crystal, symmetry, system, functional, remark, magnetic moment [Bohr magnetons per atom]
Ti2WCo3Ge3 (titanium tungsten cobalt germanide), "Amm2, no. 38", "(010) surface, 5.2 Å thick film", PBEsol, -, 0.14
MnTl2SiSe4, "I-42m, no. 121", -, HSE06, not the ground state, 0.62
U4ReOsAl6, P-3m1, -, r2SCAN, "doubtful: the cells may differ in a second way, such as a distortion that only some of them made, so their differences needn't come from the stated change", 0.85
Ba2TiMnSe6 (barium titanium manganese selenide), "P-3m1, no. 164", "(10-10) surface, 12.0 Å thick film", HSE06, not the ground state, 0.30
CoPt3Ni3, R3m, -, LDA, -, 0.65
CoPt5, -, "(110) film, about 8 Å thick ({100} on the underlying cubic axes), with Fe for the outermost Co", LDA, -, 0.53
Cs4RuO4 (cesium ruthenium oxide), "I4/m, no. 87", "(100) surface, 4.3 Å thick film", HISS, not the ground state, 0.22
intermetallic Ni5Al, "Pmmn, no. 59", -, r2SCAN, -, 0.32